1. Y2Cu4Sb5 (space group I4/mmm): TASK DOS within ~0.4 eV of EF 0.271 states/eV per atom
2. HfTi₂PdNi₃P₄ (space group Pm, No. 6), P = 6 GPa: rev-vdW-DF2 DOS within ~0.4 eV of EF 0.365 states/eV per atom